Calculated properties

Na3LiZr2Se6 (C2/m, No. 12) by DFT (r2SCAN) → mean electronic dielectric constant ε∞ 6.718, mean long-wavelength refractive index 2.592
AlO (Immm) by DFT (r2SCAN) → mean electronic dielectric constant ε∞ 4.225, mean long-wavelength refractive index 2.055